Co3PdSi8 (Cmmm) was studied in GFN1-xTB (tight binding), where its volume per atom equals 14.4 Å3/atom.
Within DFT-PBEsol, AlN8ScY6 (#12) is found to have a volume per atom of 13.2 Å3/atom.
Within DFT-PBE, CaHgLa4Se8 (#82) is found to have a volume per atom of 26.8 Å3/atom.
Within PET-OMat-S+D3(BJ) (machine-learned potential), zinc-blende AlP (F-43m) (+2.4% uniaxial strain along [110]) is found to have a volume per atom of 20.5 Å3/atom.
Within DFT-PBEsol, AgLiS6Ta2 (#65) is found to have a volume per atom of 19.4 Å3/atom.
Zr2Fe4SnC (P4/mmm) was studied in PET-OMat-S (machine-learned potential), where its volume per atom equals 13.4 Å3/atom.
Within PET-OMat-S (machine-learned potential), BaHfO7V2 (#74) is found to have a volume per atom of 12.6 Å3/atom.
Within DFT-PBEsol, LaLuO3 (lanthanum lutetium oxide) (#156) (biaxially strained by +2% in the (0001) plane) is found to have a volume per atom of 14.5 Å3/atom.